Calculated properties

DFT-r2SCAN gives Rb4Br3I (Cmmm) an average high-frequency dielectric constant of 2.472 and a zero-frequency electronic refractive index (directional average) of 1.572.
DFT-r2SCAN gives Zr2Pt2GaSb (I-42d) (+2.4% uniaxial strain along [110], other dimensions held) (remark: doubtful) an average high-frequency dielectric constant of 16.48 and a zero-frequency electronic refractive index (directional average) of 4.059.
DFT-PBEsol gives Cs2PbBrI3 (Immm) (-0.8% biaxial strain in the (001) plane) an average high-frequency dielectric constant of 4.386 and a zero-frequency electronic refractive index (directional average) of 2.094.
DFT-PBEsol gives Cd4BeSe5 (#82) (remark: doubtful) an average high-frequency dielectric constant of 7.525, a mean κ_lat (T = 300 K) of 4.412 W m⁻¹ K⁻¹, a phonon thermal conductivity perpendicular to the c-axis at 300 K of 4.545 W m⁻¹ K⁻¹, a c-axis phonon thermal conductivity κph at T = 300 K of 4.145 W m⁻¹ K⁻¹, a κl,avg (300 K, no isotope scattering) of 4.479 W m⁻¹ K⁻¹ and a zero-frequency electronic refractive index (directional average) of 2.743.
DFT-PBEsol predicts that Ga3AlHg2Se4 (#8) (remark: doubtful) has an average high-frequency dielectric constant of 8.181 and a zero-frequency electronic refractive index (directional average) of 2.860.
DFT (LDA) predicts that TiK2H6 (#189) (on the lattice of K2HfH6) has an average high-frequency dielectric constant of 4.363, a zero-frequency electronic refractive index (directional average) of 2.089 and a birefringence Δn (ne − no) of 0.436.
r²SCAN+D3(BJ) predicts that PtZnSrO4 (#10) has an average high-frequency dielectric constant of 4.447 and a zero-frequency electronic refractive index (directional average) of 2.109.
r²SCAN+D4 predicts that SrBaKRbI6 (#146) has an average high-frequency dielectric constant of 2.885, a zero-frequency electronic refractive index (directional average) of 1.698 and a birefringence Δn (ne − no) of -0.004.